We ran HSE06, on the structure from HSEsol, of the electrons alone, at long wavelengths on RbKSbF<sub>5</sub> [Cmcm, No. 63] and found that its HSE06 refractive index is 1.492 and its HSE06-calculated refractive-index anisotropy Δn is 0.052.